Simulation summary

Crystal  Space group  System  Theory  Remark  Result
(010)-oriented monoclinic ZrO2 between two (001)-oriented TiN electrodes with O added at an areal density of 5.5 nm⁻²  -  Zr atom (bonded to 7 O at 2.05 to 2.34 Å; 3.5 Å from the defect's centre; 3.2 Å into the monoclinic ZrO2(010) from the electrode's outer plane) at Y on Zr's site (2.9 Å into the monoclinic ZrO2(010) from the electrode's outer plane) in a stack  PBEsol ΔSCF on r²SCAN geometries  atoms' shifts narrowly missed their lab check; one small model of the interface; a final state screened by an electron from the metal, up to 1 eV under the poorly screened one; the shift's zero is unsure by a few tenths of an eV  Zr 3d core-level binding-energy shift ΔE_B from the mean peak position 3 to 5.5 Å from the metal in monoclinic ZrO2(010) with the defect absent 0.04 eV; initial-state contribution to the Zr 3d core-level shift relative to the average line 3 to 5.5 Å from the metal in defect-free monoclinic ZrO2(010) 0.19 eV; core-hole screening contribution to the Zr 3d BE shift, referenced to the average over sites 3–5.5 Å from the metal in defect-free m-ZrO2(010) -0.15 eV
zircon-type ZrSiO4  -  H_{i}-Va_{Si} associate, charge -3, atom: Zr with 8 O at 1.92 to 2.38 Å, 3.5 Å from the defect  HSE06 ΔSCF on r²SCAN geometries  such values missed their lab check, which had only other elements  Zr 3d XPS chemical shift relative to the defect-free host -1.59 eV
(100)-oriented orthorhombic Hf0.5Zr0.5O2 on amorphous SiO2  -  Zr atom (bonded to 1 N at 1.95 Å and 6 O at 2.12 to 2.37 Å; bonded to the added N; 1.5 Å into the orthorhombic Hf0.5Zr0.5O2 from the interface) at an O vacancy with added N (charge -1; 0.8 Å into the orthorhombic Hf0.5Zr0.5O2 from the interface) in a stack  r²SCAN ΔSCF on HSE06 geometries  atoms' shifts narrowly missed their lab check; one small model of the interface; the alloy is an ordered stand-in  XPS binding-energy shift of Zr 3d from the same atom's defect-free value -1.01 eV
hexagonal lanthanum sesquioxide  P-3m1  Zr_{La}-F_{O} associate, charge 0, on the O site with 6 La at 2.73 Å, atom: Zr with 5 O at 2.06 to 2.25 Å, part of the defect  r²SCAN ΔSCF  such values missed their lab check, which had only other elements  Zr 3d XPS chemical shift vs. Zr on the La site (q = +1) -1.77 eV; initial-state term of ΔE_B(Zr 3d) (reference: Zr on the La site, defect charge +1) -0.95 eV; final-state contribution to the Zr 3d core-level shift relative to Zr on the La site in charge state +1 -0.82 eV
baddeleyite (zirconium(IV) oxide)  -  Va_{O}-Y_{Zr} associate, charge -1, on the O site with 3 Zr at 2.05 to 2.16 Å, atom: Zr with 6 O at 2.05 to 2.31 Å, 2.0 Å from the defect  HSE06 ΔSCF on r²SCAN geometries  such values missed their lab check, which had only other elements  Zr 3d XPS chemical shift relative to the defect-free host -1.48 eV
α-aluminum(III) oxide  R-3c  Zr_{Al}-F_{O} associate, charge -2, atom: Zr with 5 O at 2.10 to 2.47 Å, 1 F at 2.20 Å and 1 Al at 2.60 Å, part of the defect  HSE06 ΔSCF on r²SCAN geometries  such values missed their lab check, which had only other elements  Zr 3d XPS chemical shift vs. Zr on the Al site (q = +1) -5.10 eV
HfZrO4  Pc  N on O's site next to Y on Hf's site, polar orthorhombic phase, Hf and Zr in alternate (001) planes, charge 0, on the O site with 2 Zr at 2.04 to 2.16 Å and 1 Hf at 2.13 Å, atom: Zr with 6 O at 2.06 to 2.25 Å and 1 N at 2.15 Å, 2.2 Å from the defect  HSE06 ΔSCF on r²SCAN geometries  such values missed their lab check, which had only other elements  Zr 3d XPS chemical shift relative to the defect-free host -0.36 eV
monoclinic hafnium(IV) oxide  -  Cu_{i}-Zr_{Hf} associate, charge +1, atom: Zr with 7 O at 2.00 to 2.37 Å and 1 Cu at 2.70 Å, part of the defect  HSE06 ΔSCF on r²SCAN geometries  such values missed their lab check, which had only other elements  Zr 3d XPS chemical shift vs. Zr on the Hf site (q = 0) 0.17 eV
cubic Y2O3  Ia-3  Hf on Y's site next to Zr on Y's site, charge 0, on the Y site with 6 O at 2.25 to 2.33 Å, atom: Zr with 5 O at 2.09 to 2.36 Å, part of the defect  r²SCAN ΔSCF  such values missed their lab check, which had only other elements  Zr 3d XPS chemical shift vs. Zr on the Y site (q = +1) -1.95 eV; initial-state term of ΔE_B(Zr 3d) (reference: Zr on the Y site, defect charge +1) -1.26 eV; final-state contribution to the Zr 3d core-level shift relative to Zr on the Y site in charge state +1 -0.69 eV